[harmonic transition-state theory on rev-vdW-DF2] IrCl(CO)3* → IrCl(CO)2* + CO* on Ir(111) with 5.8 CO/nm² preadsorbed, supercell area of 1.03 nm² (remark: this method missed its lab check on clean surfaces' barriers; the layer rearranges into a higher form than its reference, and a lower one may exist; may be too fast, as any rise to the separated fragments isn't counted): log10 of the forward rate constant in s⁻¹ (200 °C) = 9.6, log10 of the forward rate constant in s⁻¹ (300 °C) = 10.1, log10 of the forward rate constant in s⁻¹ (400 °C) = 10.5, log10 of the reaction probability per collision from the gas (300 °C, if the layer doesn't block it) = 0.0
[harmonic transition-state theory on optB88-vdW//rev-vdW-DF2] AlH(CH3)2Cl* → Al(CH3)2Cl* + H* on the Al-terminated Al3Ta(110) surface (remark: the same calculation in rev-vdW-DF2 missed its lab check on barriers): log10 of the forward rate constant in s⁻¹ (200 °C) = 5.9, log10 of the forward rate constant in s⁻¹ (300 °C) = 6.9, log10 of the forward rate constant in s⁻¹ (400 °C) = 7.6, log10 of the backward rate constant in s⁻¹ (300 °C, per site at unit coverages) = 9.3
[harmonic transition-state theory on r2SCAN+rVV10//rev-vdW-DF2] reaction Al(iPr-amd)(C2H5)* → Al(C2H5)* + iPr-amd* on Al-terminated NiAl(100), iPr-amd: N,N'-diisopropylacetamidinate (remark: the same calculation in rev-vdW-DF2 missed its lab check on barriers; DFT didn't follow the whole path): log10 of the forward rate constant in s⁻¹ (200 °C) = 2.3, log10 of the forward rate constant in s⁻¹ (300 °C) = 4.2, log10 of the forward rate constant in s⁻¹ (400 °C) = 5.6, log10 of the backward rate constant in s⁻¹ (300 °C, per site at unit coverages) = -1.3
[harmonic transition-state theory on RPBE//rev-vdW-DF2] reaction Mo(N(CH3)2)4* → Mo(CH3NCH2)(N(CH3)2)3* + H* on Mo(321) precovered with 10.8 H per nm², supercell area of 1.67 nm² (remark: the barrier may be too low, as DFT didn't follow the whole path; may be too fast, as any rise to the separated fragments isn't counted; the reactant is unbound in this method, so this means little): log10 of the forward rate constant in s⁻¹ (200 °C) = 6.4, log10 of the forward rate constant in s⁻¹ (300 °C) = 7.4, log10 of the forward rate constant in s⁻¹ (400 °C) = 8.2
[harmonic transition-state theory on r2SCAN+rVV10//rev-vdW-DF2] reaction AlF* + H* → Al* + HF* on Al-terminated D023-ZrAl3(110) (remark: the same calculation in rev-vdW-DF2 missed its lab check on barriers; a lower path, on which other bonds change too, may exist): log10 of the forward rate constant in s⁻¹ (200 °C, per site at unit coverages) = -10.6, log10 of the forward rate constant in s⁻¹ (300 °C, per site at unit coverages) = -6.4, log10 of the forward rate constant in s⁻¹ (400 °C, per site at unit coverages) = -3.5, log10 of the backward rate constant in s⁻¹ (300 °C, per site at unit coverages) = 8.9
[harmonic transition-state theory on RPBE//rev-vdW-DF2] chlorine loss from adsorbed SiH3Cl (SiH3Cl* → SiH3* + Cl*) on the Si-terminated C54-TiSi2(111) slab carrying 3.7 preadsorbed N(CH3)2/nm², supercell area of 1.36 nm² (remark: an adsorbed state may be short-lived; it may split as it lands; the layer rearranges into a higher form than its reference, and a lower one may exist; the reactant is unbound in this method, so this means little): log10 of the forward rate constant in s⁻¹ (200 °C) = -2.7, log10 of the forward rate constant in s⁻¹ (300 °C) = -0.4, log10 of the forward rate constant in s⁻¹ (400 °C) = 1.3
[harmonic transition-state theory on r2SCAN+rVV10//rev-vdW-DF2] BH2(ads) → BH(ads) + H(ads) on the Pt(111) surface (remark: the same calculation in rev-vdW-DF2 missed its lab check on barriers; no saddle was found on the path): log10 of the forward rate constant in s⁻¹ (200 °C) = 13.0, log10 of the forward rate constant in s⁻¹ (300 °C) = 13.1, log10 of the forward rate constant in s⁻¹ (400 °C) = 13.1, log10 of the backward rate constant in s⁻¹ (300 °C, per site at unit coverages) = 6.7
[harmonic transition-state theory on rev-vdW-DF2] the reaction Ru(acac)2(CO)2* → Ru(acac)(CO)2* + acac* on Ru(0001) precovered with 5.0 CH3 per nm², 1.59 nm² cell, acac: acetylacetonate (remark: this method missed its lab check on clean surfaces' barriers; may be too fast, as any rise to the separated fragments isn't counted): log10 of the forward rate constant in s⁻¹ (200 °C) = -1.2, log10 of the forward rate constant in s⁻¹ (300 °C) = 1.5, log10 of the forward rate constant in s⁻¹ (400 °C) = 3.3